Computed values

With PBEsol, we obtain for Mn2ZnO6 (space group P-31m) a lattice parameter a of 4.784 Å, a unit-cell parameter c of 4.310 Å, a mass density of 5.272 g/cm^3, a ⟨d<sub>NN</sub>⟩ of 1.862 Å and a closest atom–atom distance of 1.836 Å.
With TASK, we obtain for the (101) facet of Ga<sub>2</sub>Sn<sub>2</sub>Bi (space group I4/mmm) (d<sub>slab</sub> = 7.5 Å) (remark: doubtful) a vacuum work function of 3.73 eV.
With PBEsol, we obtain for Nb<sub>2</sub>Mn<sub>2</sub>FeAl (space group Cmcm) a theoretical energy band gap of 0.00 eV.
Calculations on a thin film exposing the (100) face of CaPtAl (with a thickness of about 7 Å) with r2SCAN yield a vacuum work function of 4.22 eV.
With r2SCAN, we obtain for the (11-20) surface of CoNiCu2 (space group R3m) (7.4 Å film) a net magnetic moment μ of 0.66 μB per atom.
With r²SCAN+rVV10+SOC, we obtain for BiAs<sub>3</sub>S<sub>6</sub> (space group P2<sub>1</sub>/m) an effective mass of electrons of 0.29 m0.
With PBEsol, we obtain for a neutral O vacancy in Fe2Zn2OTe3 (space group P2221) (32-atom cell) a N(E) within ~0.4 eV of E<sub>F</sub> of 0.758 states/eV per atom, a total magnetization of the cell of 0.004 μ_B and a highest spin magnetic moment among all atomic sites of 2.593 μ_B.
With WC, we obtain for the (110) facet of MnCo<sub>3</sub>Al<sub>4</sub> (space group P4/mmm) (d<sub>slab</sub> = 4.0 Å) a vacuum work function of 4.55 eV.
Calculations on BaPbHfNbO<sub>6</sub> (space group F-43m) with LDA yield a N(E) within ~0.4 eV of E<sub>F</sub> of 0.310 states/eV per atom.
Calculations on Fe4SiGe3 (space group R3) with r2SCAN yield a N(E) within ~0.4 eV of E<sub>F</sub> of 0.704 states/eV per atom, a DOS spin polarization near E<sub>F</sub> of -46.76 %, a highest spin magnetic moment among all atomic sites of 1.829 μ_B and a formation energy referenced to the P213 phases of FeSi and FeGe of 31.30 meV atom⁻¹.
With r2SCAN, we obtain for a zinc substitutional on platinum in Hf<sub>6</sub>PtBi (space group Pm-3) (site fraction 1/4) a lattice parameter a of 5.510 Å, a mean distance between the dopant and its 12 nearest neighbours of 3.106 Å and a lattice volume change on a per-atom basis of 0.455 %.
Calculations on a free-standing 2D crystal of cobaltic chloride (space group P-31m) (layer count 1) with HISS yield an E<sub>vac</sub> − E<sub>VBM</sub> of 8.89 eV.